{"compound": "Mg2CuInSe4 (magnesium copper indium selenide)", "space_group": "P1", "system": "P1 ordered phase, 50% dissimilar pairs", "method": "DFT-LDA", "remark": "doubtful: it includes the strain energy of another functional's geometry", "energy difference ΔE with respect to the Cm arrangement having 46% dissimilar-atom pairs [meV per atom]": 10.11}